Computed values

| compound | case | method | remark | lower bound of log10 of the TiN(100)-to-Si$_{3}$N$_{4}$ uptake-rate ratio at 150 °C | lower bound of log10 of the TiN(100)-to-Si$_{3}$N$_{4}$ uptake-rate ratio at 250 °C | lower bound of log10 of the TiN(100)-to-Si$_{3}$N$_{4}$ uptake-rate ratio at 350 °C | log10(r_TiN(100)/r_Si$_{3}$N$_{4}$) upper bound (150 °C) | log10(r_TiN(100)/r_Si$_{3}$N$_{4}$) upper bound (250 °C) | log10(r_TiN(100)/r_Si$_{3}$N$_{4}$) upper bound (350 °C) |
|---|---|---|---|---|---|---|---|---|---|
| adsorbate-free TiN(100) versus a-Si$_{3}$N$_{4}$ with coverages of 4.3 NH$_{2}$ nm⁻² and 4.3 NH nm⁻² | initial uptake of RuO4 after the inhibitor butanethiol (100 Pa; a full layer wherever it stays), p$_{precursor}$ = 10 Pa | transition-state theory on r²SCAN+rVV10 (no better than guessing on published processes) | this method missed its lab check on sticking probabilities; first steps on ideal surfaces, not a film's selectivity; one patch of a glass that a learned potential made; the limits are for a further step that takes 1 s or no time; the slab has a lower form; this approach missed its lab check on selectivity; uptake on TiN(100) is rough | -4.1 | -3.1 | -2.5 | -1.1 | -0.8 | -0.5 |